Simulation summary

short-circuited Ru(0001)/Hf0.5Zr0.5O2(111)/Ru(0001) capacitor with a polar Pca2_1 film, 6 cation planes thick, ordered alloy, hcp Ru strained to fit the film, abrupt single-domain model, polarization counted from cubic fluorite, with 1/2 O removed and 1/2 F added for each outermost cation at its top interface, polarized away from the top interface by r2SCAN+rVV10 (remark: not checked against measurements) => out-of-plane polarization in the film's middle as a share of the bulk's 114 %
short-circuited Pd(111)/Hf0.5Zr0.5O2(001)/Pd(111) capacitor with a polar Pca2_1 film, 8 cation planes thick, ordered alloy, fcc Pd strained to fit the film, abrupt single-domain model, polarization counted from cubic fluorite by r2SCAN+rVV10 (remark: not checked against measurements; the electrode is strained by up to 5.4%) => out-of-plane polarization in the film's middle as a share of the bulk's 111 %